At the LDA on r2SCAN+rVV10 geometries level, a freestanding HfO2 membrane with (101) faces and 8 cation layers, derived from the polar oIII polymorph (Pca2_1) (polar axis c, with 1 HF taken up on each face per 36 Å² cell) (remark: not checked against measurements) shows an energy of the crystal that it was cut from relative to the bulk monoclinic (P21/c) phase of 48.6 meV per cation.